compound, space group, method, mean radius of the first coordination shell around the lithium site [angstrom]
Li4H2O2BrCl, Pm, r2SCAN, 2.272